Simulation summary

- trigonal strontium nickel niobate (#164): MACE-MPA-0 (machine-learned potential) K_0 140 GPa